1. reaction dmap* → CH3N(CH3)CH2C(CH3)O* + H* on Ni/Si-terminated NiSi(111) precovered with 10.4 O per nm², 1.16 nm² cell, dmap: 1-dimethylamino-2-propoxide: rev-vdW-DF2 (remark: the layer has a lower arrangement that the search missed; the surface itself rearranges; counts from the reactant's rearranged layer; the search may have missed a lower arrangement of the layer; may include a further rebuilding of the surface) E_ZPE(TS) − E_ZPE(IS) -0.24 eV
2. Cu-substituted ZnSe (F-43m, 3.12% Cu occupancy on the Zn site, 6.9×10²⁰ cm⁻³), without spin-orbit coupling, periodic arrangement of neutral dopant atoms, undoped bulk r2SCAN cell dimensions: LAK on r²SCAN geometries (remark: not checked against measurements; its carriers are neither clearly free nor bound; the valence band edge is ill-defined) centroid of the majority-spin Cu d resonance in the valence band relative to E_VBM -0.24 eV, bottom of the majority-spin Cu d level in the valence band (above the valence band edge) -0.53 eV, E_top of the majority-spin Cu d valence-band level, E − E_VBM -0.09 eV, filling of the majority-spin Cu d level in the valence band 100 %, share on Cu of the majority-spin Cu d level in the valence band 31 %
3. amorphous indium-zinc oxide (5:1 In:Zn), In atom (bonded to 5 O; 3.74 Å from the defect) at interstitial H (charge -1; as a hydroxyl; nearest metals Zn at 2.5 Å, In at 2.7 Å, In at 2.9 Å, In at 2.9 Å and In at 3.1 Å): r²SCAN (remark: such values missed their lab check, which had only other elements; a learned potential made the glass; it may ionize in a larger cell; metals trap two of the electrons, and in HSE06 such forms are almost never as stable as charge +1; includes a lasting rearrangement of the glass) QCC C_Q for In-115 232 MHz, EFG tensor asymmetry 0.66
4. acid ionization [Ce(C10H13N2O8)(H2O)2](aq) ⇌ H⁺(aq) + [Ce(C10H12N2O8)(H2O)2]⁻(aq), ligand, in any protonation state: ethylenediaminetetraacetate: LC-ωPBE-D3(BJ)/SMD//B3LYP-D4 with no outer waters and a literature proton hydration energy (remark: the same calculation in ωB97M-V/SMD missed its lab check; the method's mean absolute error on like measurements is 4.1 log units) acid ionization constant (pK_a) at 25 °C 2.9
5. N-doped InAs (F-43m, 6.25% of As sites substituted, 1.1×10²¹ cm⁻³), ordered neutral dopants, r2SCAN+rVV10 lattice parameters of the pristine host, spin-orbit coupling neglected: TASK on r²SCAN geometries (remark: not checked against measurements) calculated Eg (undoped host) 0.674 eV, energy separation of filled and empty bands in the doped crystal at the calculated k-points 0.171 eV
6. amorphous gallium-zinc oxide (2:1 Ga:Zn), Ga atom (bonded to 4 O; 3.97 Å from the defect) at interstitial H (charge -1; as H on metal; nearest metals Zn at 1.7 Å, Ga at 1.7 Å, Ga at 3.2 Å, Ga at 3.3 Å and Ga at 3.4 Å): LAK on r²SCAN geometries (remark: such values missed their lab check; a learned potential made the glass; usually not the lowest form at this charge; includes a lasting rearrangement of the glass) ⁷¹Ga C_Q 23.9 MHz
7. gas-phase dissociative ionization e⁻ + Hf(NMe2)3(O2CH) → Hf(NMe2)3⁺ + O2CH + 2 e⁻: B2GP-PLYP-D3(BJ)//ωB97X-D3(BJ) (remark: not checked against measurements) minimum energy thermochemically required for the reaction at 0 K 11.33 eV
8. reaction SiHCl3* → SiHCl2* + Cl* on Co/Si-terminated CoSi(100) precovered with 8.5 Cl per nm², A = 1.17 nm²: optB88-vdW//rev-vdW-DF2 (remark: the same calculation in rev-vdW-DF2 missed its lab check on clean surfaces' barriers; the surface itself rearranges; the saddle has no imaginary mode on a rigid slab; the layer rearranges into a higher form than its reference, and a lower one may exist) barrier height from the adsorbed reactant to the transition state 3.14 eV
9. gallium mononitride (P63mc), Ga recoil, wurtzite phase, recoil atom with 4 N bonds, 192-atom simulation cell, 0 K, recoil direction [0.78 0.11 -0.89 -1] at 52° to a bonded neighbour, trajectory missing the Ga atom 4.4 Å ahead by 1.1 Å: r²SCAN molecular dynamics maximum PKA displacement at a recoil energy of 29.7 eV 4.44 Å
10. monoclinic zirconium(IV) oxide, niobium–oxygen complex (Nb(Zr)–O(i)), charge 0, spin 1/2, about C1 symmetry, nucleus: Zr with 7 O at 2.06 to 2.30 Å, 3.13 Å from the atom with the most spin: PBEsol on HSE06 geometries (remark: this charge is never the stable one; the isotropic part lacks core polarization) b(⁹¹Zr) (axial hf coupling, A∥ = a + 2b) 0.20 MHz
11. Rh(hfac)(CO)2 adsorbed on Rh(111) precovered with 5.7 CO per nm², 1.57 nm² cell, hfac: hexafluoroacetylacetonate: rev-vdW-DF2 net Bader charge of the adsorbate -0.67 e, work function change upon adsorption, ΔΦ -0.25 eV, harmonic ν_max of the adsorbate 3068 cm-1
12. TS3, acid (H3O⁺) hydrolysis of the Si-O bond of SiF3-OSiH3 (SiO2 cluster), aq., 4 further explicit waters, etchant at 1 mol/L, associative path; at this point: Si-O breaks: ωB97M-V/SMD//B3LYP-D4 Si–O(leaving group) Wiberg bond index 0.09, charge of the central Si in Knizia's intrinsic atomic orbital scheme 2.10 e, IAO charge on the leaving O -0.89 e
13. aluminium nitride, zirconium–zirconium complex (Zr(Al)–Zr(Al)), charge +1, spin 1/2, about Cs symmetry, nucleus: Al with 4 N at 1.85 to 1.90 Å, 3.25 Å from the atom with the most spin: PBEsol on HSE06 geometries (remark: the isotropic part lacks core polarization) ²⁷Al Fermi contact coupling A_iso 11.3 MHz, ²⁷Al anisotropic hyperfine constant b (A∥ = a + 2b) 0.92 MHz
14. amorphous InGaZnO_x (In/Ga/Zn molar ratio 3/1/1), In atom (bonded to 6 O; to 5 O without the defect; 3.85 Å from the defect) at an O vacancy (charge 0; the missing O was bonded to 2 In and 2 Zn; nearest metals In at 1.6 Å, In at 1.8 Å, Zn at 2.3 Å, Zn at 2.5 Å and Zn at 3.2 Å): r²SCAN (remark: not checked against measurements; a learned potential made the glass; includes a lasting rearrangement of the glass; with the core hole its sign may differ) initial-state ΔBE(In 1s) vs. the In mean in the defect-free film -0.16 eV, initial-state ΔBE(In 1s) vs. the same atom without the defect -0.22 eV
15. β-gallium sesquioxide (C2/m), selenium on the oxygen site (Se(O)), O site, CN = 3 (Ga), d_avg = 1.91 Å, M = 1 μB (q = +1), 0 μB (q = 0): HISS (remark: one charge is never the lowest (negative U); the host also self-traps holes; such values missed their lab check) vertical PL energy, valence band hole captured by the defect at q = 0 0.94 eV, optical ionization energy (vertical) for hole detrapping from charge +1 3.12 eV
16. hydroxylated (101) face of α-cristobalite SiO2 with 4.9 OH nm⁻² present as single silanols, band of the Si-O stretch of O bonded to Ru and Si (one mode per cell) at the reacting site after the step O-Ru(C5H5)* + H2O + H2O → O-Ru(OH)* + CpH + H2O (earlier: RuCp2 binds at O-H and loses Cp as CpH), simulation cell of 1.6 nm²: PBEsol (remark: not checked against measurements; the product may have lower forms) out-of-plane IR intensity per cell 210 km/mol
17. amorphous InGaZnO_x (In/Ga/Zn molar ratio 2/3/1), O atom (bonded to 2 Ga and 2 Zn; 3.40 Å from the defect) at an O vacancy (charge +2; the missing O was bonded to 2 In and 2 Zn; nearest metals In at 1.8 Å, Zn at 2.0 Å, Zn at 2.3 Å, In at 3.0 Å and Ga at 3.3 Å): r²SCAN (remark: not checked against measurements; a learned potential made the glass; without the cell's charged background, about 0.2 eV higher per unit of positive charge; with the core hole its sign may differ) initial-state ΔBE(O 1s) vs. the O mean in the defect-free film 0.61 eV, initial-state ΔBE(O 1s) vs. the same atom without the defect -0.04 eV
18. InGaZnO4 (amorphous), Zn atom (bonded to 5 O; 3.96 Å from the defect) at an O vacancy holding one H (charge -1; as H on metal; the missing O was bonded to 1 In and 2 Ga; nearest metals Ga at 1.7 Å, Ga at 1.8 Å, In at 2.4 Å, Zn at 2.8 Å and Zn at 3.2 Å): r²SCAN (remark: not checked against measurements; a learned potential made the glass; metals trap two of the electrons, and in HSE06 such forms are almost never as stable as charge +1; without the cell's charged background, about 0.2 eV higher per unit of positive charge; with the core hole its sign may differ) initial-state ΔBE(Zn 1s) vs. the Zn mean in the defect-free film -0.08 eV, initial-state ΔBE(Zn 1s) vs. the same atom without the defect -0.01 eV
19. AuAl (P21/m), O at a vacancy of Au near Au on Al's site, replacing one 2e Al atom whose nearest neighbor is Au at 2.59 Å, cell with β = 92°: r²SCAN distance from the O defect atom to the nearest Au site of the perfect lattice 1.32 Å
20. the aqueous cleavage of the Ti-N bond of TiF3-NH2 (a cluster model of the oxidised surface of a nitride of Ti) by HF with H3O⁺, 3 further explicit waters, etchant at 1 mol/L, its parts already together, a path on which the metal first binds the new group: ωB97M-V/C-PCM//B3LYP-D4 (remark: this method missed its lab check; includes the metal's uptake of water; the metal may hold too few waters) ΔG‡(TS1) vs. separated reactants (Ti–F formation + H transfer, 25 °C) -74.9 kJ mol⁻¹
21. the reaction Hf(N(CH3)2)3(Cp)* + H* → Hf(N(CH3)2)2(Cp)* + HN(CH3)2* on Si-terminated HfSi(210) (axes b < c < a): harmonic transition-state theory on optB88-vdW//rev-vdW-DF2 (remark: the same calculation in rev-vdW-DF2 missed its lab check on barriers; only an estimate, as no saddle converged) log10 of the forward reaction rate per site in s⁻¹ at unit coverages and 200 °C -6.3, log10 of the forward reaction rate per site in s⁻¹ at unit coverages and 300 °C -3.1, log10 of the forward reaction rate per site in s⁻¹ at unit coverages and 400 °C -0.9, 300 °C reverse rate constant per site at unit coverages, log10(k/s⁻¹) -16.6
22. Ti-doped 4H-SiC (P6₃mc, 3.0×10²¹ cm⁻³, 6.25% of C sites substituted), periodically repeated neutral dopants, k site coordinated by 4 Si, r2SCAN lattice constants of the pristine host, site symmetry m, no SOC: LAK on r²SCAN geometries (remark: not checked against measurements; the structure may be peculiar to so small a cell; the conduction band edge is ill-defined) conduction band edge shift ΔEc on doping (lowest split level) -1.376 eV, spectral weight of the lowest level of the split conduction band edge 10 %, doping-induced shift of the second-lowest level of the split conduction band edge -0.245 eV, spectral weight (split conduction band edge, 2nd-lowest level) 20 %, dopant-induced energy shift of the third-lowest level arising from conduction-band-edge splitting -0.100 eV, spectral weight of the third-lowest level into which the conduction band edge splits 17 %
23. bilayer of SnSSe (S-Sn-Se from the bottom) on SnSSe (Se-Sn-S from the bottom) midway between AcB CaB and AcB AbC stacking, registry given bottom first, anions in caps: optB86b-vdW (remark: not checked against measurements; sensitive to the choice of valence shells) energy relative to AcB CaB stacking 22.31 meV per unit cell, vertical distance between the nearest atomic planes of adjacent layers 3.028 Å
24. (100) platinum monosilicide surface (Pnma), MnP-type structure (b < a < c), 16.8 Å slab relaxed in a 1×1 cell, cleaved between atomic planes 0.81 Å apart, Si-terminated on both sides, Si atom 1.82 Å below the outermost atom: r²SCAN (remark: in r2SCAN the structure is unstable, or nearly so, even before it's strained) outward displacement from the ideal bulk position 0.12 Å, in-plane displacement from the bulk position 0.07 Å, Bader charge 1.58 e, d_min(Si-Pt) 2.34 Å
25. P42/nmc-phase ZrO2 with 3.12% Mg cation substitution, charge-compensated by vacancies on 1.56% of O sites, plus uncompensated vacancies on another 3.12% of O sites, σ = 0, single SQS configuration, Zr31MgO61: r²SCAN+rVV10 (remark: not checked against measurements) mean high-frequency relative permittivity 5.52
26. carborundum (F-43m), N interstitial at the Si-core 90° Shockley partial dislocation, Burgers vector 1/6⟨112⟩, line along ⟨110⟩, glide plane (111), core structure: glide set, with the double-period reconstruction, one defect per 12.3 Å of line: r²SCAN (remark: this method missed its lab check in Si; the core shifts or is rebuilt, so it depends on the defects' spacing) Eb to the dislocation (Eb > 0 attractive), EF − E_VBM = 0.52 eV 4.08 eV, Eb to the dislocation (Eb > 0 attractive), EF − E_VBM = 1.72 eV 3.35 eV
27. gaseous HfCl3(NHMe), name: trichloro(methylamido)hafnium: G0W0@ωB97X-D3(BJ)//ωB97X-D3(BJ) (remark: not checked against measurements) ionization energy of occupied level 7, counted from the highest, degenerate levels grouped 13.1 eV, ionization energy of occupied level 8, counted from the highest, degenerate levels grouped 13.6 eV, ionization energy of occupied level 9, counted from the highest, degenerate levels grouped 15.1 eV, ionization energy of occupied level 10, counted from the highest, degenerate levels grouped 15.6 eV, ionization energy of occupied level 11, counted from the highest, degenerate levels grouped 16.9 eV, ionization energy of occupied level 12, counted from the highest, degenerate levels grouped 22.2 eV
28. O vacancy with added NH near the interface of amorphous La2O3 on amorphous SiO2, d_int = 0.5 Å (in a-La2O3, from interface #1): TASK (remark: one site in one model; the passivant doesn't stay bonded at the defect; includes a wider rearrangement of the stack; its depth differs with its charge; the same calculation in HSE06 missed its lab check) thermodynamic charge-state transition energy (0/-2) measured from the valence band top of amorphous La2O3 3.59 eV
29. gas-phase addition MoO2Cl2 + SiH3N(CH3)2 → MoO(N(CH3)2)(SiH3O)Cl2: CCSD(T)//ωB97X-D3(BJ) (remark: not checked against measurements) ΔrH(298 K) -81.9 kJ mol⁻¹
30. zinc-blende GaAs (F-43m), C on As's site next to Sn on Ga's site, charge 0, atom: C with 3 Ga at 2.06 Å and 1 Sn at 2.21 Å, part of the defect: PBEsol ΔSCF on r²SCAN geometries (remark: such values missed their lab check; one k-point can split like atoms by about 0.3 eV) C 1s XPS chemical shift vs. C on the As site (q = -1) 0.47 eV
31. anatase titanium(IV) oxide, copper on the titanium site (Cu(Ti)), N↑ − N↓ equivalent to 5 μB at q = +2 and 4 μB at q = +1: DD-r²SCAN + one-dimensional multiphonon theory with HSE06 coupling (remark: the same atoms are lower as another defect; the host also self-traps holes; from an extrapolated curve; such values missed their lab check badly, and real capture can be far faster) hole trapping cross-section at 300 K, direct multiphonon mechanism, trap charge +1 before capture 1.4e-15 cm²
32. gaseous InH2Cl, name: chlorodihydridoindium: binary-encounter-Bethe (BEB) theory on G0W0 levels//ωB97X-D3(BJ) (remark: not checked against measurements) total electron impact ionisation cross-section at 100 eV 8.38 Å², total electron impact ionisation cross-section at 200 eV 6.70 Å², total electron impact ionisation cross-section at 500 eV 4.03 Å², total electron impact ionisation cross-section at 1000 eV 2.48 Å²